Computed values

Q: What does DFT (PBEsol) give for an Ag2InBS4(100) slab (space group I-4) (5.5 Å thick film)?
A: The EA is 4.58 eV.

Q: What does DFT (PBEsol) give for a nanosheet of Sb3AsS6 (remark: doubtful)?
A: The EA is 4.50 eV.

Task: estimate the HSE06+D3 result for a nanosheet of Si2Te2I (space group P-1) (4-layer).
Answer: EA 3.23 eV

Task: estimate the DFT (PBEsol) result for V substituting for W (next to 5 S and 1 Te) in a sheet of W2S3Te (1 in 12) (remark: doubtful).
Answer: EA 5.65 eV

Task: estimate the HSE06 hybrid DFT result for the (11-20) surface of B5P2AsSb2 (space group R3m) (3.4 Å film).
Answer: EA 3.86 eV

Q: What does DFT (PBEsol) give for a CdHg2Se3(010) slab (space group Cc) (13.0 Å thick film)?
A: The EA is 4.89 eV.

Task: estimate the DFT (PBEsol) result for a Hg3Zn2SeTe4(010) slab (space group Imm2) (8.9 Å thick film).
Answer: EA 4.19 eV

Task: estimate the HSE06 hybrid DFT result for a Rh2MoO6(001) slab (space group P4_2/mnm) (18.0 Å thick film) (remark: doubtful).
Answer: EA 3.68 eV